## tantalum niobium oxide (TaNbO5) [P21/m], (010)-oriented surface, 9.6 Å thick film
DFT (r2SCAN) results
surface energy σ: 0.88 J/m2

## antimony(III) bromide [C2/m], two-dimensional crystal, 1-layer
PBE+D3(BJ) results
cleavage energy Ecl: 0.18 J/m2

## Ga3B3AsSb5 [Cm]
PET-OMat-S (machine-learned potential) results
volume per atom: 22.9 Å³ per atom

## Si5Ge3 [P-43m]
DFT-PBEsol results
largest normal-mode wavenumber at the simulation cell's Brillouin-zone center: 465.4 cm^-1

## Ir-Ni-Cu-Al compound IrNi2Cu2Al5 [Cm]
WC results
remark: doubtful: it includes the strain energy of another functional's geometry
E_f: -0.50 eV/atom

## ordered GeTe0.75Se0.25 [R3m]
DFT (LDA) results
volume per atom: 25.1 Å³ per atom

## W2MoS3Se3 [Cm], two-dimensional crystal, 2-layer-thick film
rev-vdW-DF2 results
remark: doubtful
ionisation energy: 5.55 eV

## cubic zirconium(IV) carbide(110), 9.9 Å thick film
DFT (LDA) results
work function φ: 3.60 eV
experiment: ZrC (Fm-3m): work function 3.8 eV

## Pd-Ni-Al compound PdNiAl3 [P3m1], neutral Al vacancy (next to 6 Al, 3 Ni and 3 Pd), relative to the pure elements, supercell of 30 atoms
DFT (LDA) results
remark: doubtful
ΔEf: 2.65 eV

## TaV2 Laves phase [Fd-3m], neutral vanadium vacancy, 24 atoms per supercell
DFT (r2SCAN) results
mean radial displacement of the defect's first coordination shell (positive outward): -0.142 Å
largest atomic shift in the host crystal: 0.164 Å

## ordered Ga2.5Al0.5N2As [P3m1], C at the N position (site 2 of 4), 1 out of 12
WC results
remark: doubtful: it includes the strain energy of another functional's geometry
substitution energy E_sub: 0.98 eV

## Hf3S5Se [Cm]
vdW-DF-cx results
remark: doubtful
me*: 0.52 mₑ